DFT results

iron disilicide in Fm-3m, +4.5% [110]/[001] shear strain by rSCAN → calculated band gap Eg 0.00 eV; vs observed: unstrained FeSi2 (orthorhombic β, Cmce): band gap 0.85 eV (298 K, direct)